Computed values

Formula  System  Theory  Remark  Result
amorphous Si3N4 surface with 4.3 NH2 nm⁻² and 4.3 NH nm⁻²  reaction N-H* + HfCl4 → N-HfCl3* + HCl at a full inhibitor layer of CF3COOH (bound by CF3COOH + NH2* → C2O2F3* + NH3; 3.4 per nm²), less one molecule per cell,, in-plane cell area 1.16 nm²  HSE06-D3(BJ)//r2SCAN+rVV10  not checked against measurements; its edge-sharing tetrahedra may be unusually reactive; one patch of a glass that a learned potential made; the slab has a lower form  transition-state energy (relative to the separated reactants) -0.10 eV; activation barrier (from the adsorbed state) 0.96 eV; shift of the transition-state energy by the inhibitor (inhibited less uninhibited surface, each at its best site) 1.40 eV; reaction energy (from the separated reactants to the adsorbed products) -0.37 eV; reaction energy (from the separated reactants to the separated products) -0.06 eV
amorphous Al2O3 with 7.2 OH/nm²  reaction Mo(CO)6 → Mo(CO)5* + CO at a full inhibitor layer of 2,2,6,6-tetramethyl-3,5-heptanedione (enol) (bound by Hthd + OH* → C11H19O2* + H2O; 1.8 per nm²), less one molecule per cell,, in-plane cell area 1.11 nm²  optB88-vdW//r2SCAN+rVV10  not checked against measurements; one patch of a glass that a learned potential made; the slab has a lower form  transition-state energy (relative to the separated reactants) 0.19 eV; activation barrier (from the adsorbed state) 1.08 eV; reaction energy (from the separated reactants to the adsorbed products) -0.46 eV; reaction energy (from the separated reactants to the separated products) -0.17 eV
bare W(110)  reaction MoCp2H2 → MoH(C5H5)2* + H* (MoCp2H2 = bis(cyclopentadienyl)dihydridomolybdenum) at a full inhibitor layer of butanethiol (bound by BuSH → C4H9* + S* + ½ H2; 2.7 per nm²), 1.48 nm² cell  rev-vdW-DF2//r2SCAN+rVV10  not checked against measurements; a spectator ligand has slipped on or left its metal; an unconfirmed saddle; the inhibitors move aside, over an unknown barrier; the top may be a constrained point on the way into the layer  transition-state energy (relative to the separated reactants) 0.16 eV; activation barrier (from the adsorbed state) 0.80 eV; shift of the transition-state energy by the inhibitor (inhibited less uninhibited surface, each at its best site) 4.63 eV
amorphous SiO2 with 4.1 OH/nm²  reaction O-H* + RuCp2 → O-Ru(C5H5)* + CpH (RuCp2 = bis(cyclopentadienyl)ruthenium) at a full inhibitor layer of bis(dimethylamino)dimethylsilane (bound by SiMe2(NMe2)2 + H* → SiC4H12N* + C2H7N; 2.1 per nm²), in-plane cell area 1.45 nm²  ωB97M-V//r2SCAN+rVV10  not checked against measurements; an unconfirmed saddle; one patch of a glass that a learned potential made; the slab has a lower form  transition-state energy (relative to the separated reactants) 1.78 eV; activation barrier (from the adsorbed state) 2.60 eV; shift of the transition-state energy by the inhibitor (inhibited less uninhibited surface, each at its best site) 0.98 eV
amorphous HfO2 with 6.7 OH/nm²  reaction O-[C3H9Si]* + HfCp(NMe2)3 → O-Hf(C5H5)(NMe2)2* + [C3H9Si]NMe2 (HfCp(NMe2)3 = (cyclopentadienyl)tris(dimethylamido)hafnium) at a full inhibitor layer of (dimethylamino)trimethylsilane (bound by SiMe3(NMe2) + H* → SiC3H9* + C2H7N; 2.5 per nm²), in-plane cell area 1.19 nm²  ωB97M-V//r2SCAN+rVV10  not checked against measurements; a higher saddle may lie on the way; from a constrained structure, not a true saddle; one patch of a glass that a learned potential made; the true top may be higher  transition-state energy (relative to the separated reactants) 1.47 eV; activation barrier (from the adsorbed state) 2.48 eV
Ru(0001) (clean surface)  reaction [C4H9S]* + Hf(NO3)4 → NO3* + [C4H9S]Hf(NO3)3 at a full inhibitor layer of butanethiol (bound by BuSH → C4H9S* + ½ H2; 5.7 per nm²), less one molecule per cell,, in-plane cell area 1.57 nm²  optB88-vdW//r2SCAN+rVV10  not checked against measurements; from a constrained structure, not a true saddle; the top may be a constrained point on the way into the layer  transition-state energy (relative to the separated reactants) -0.33 eV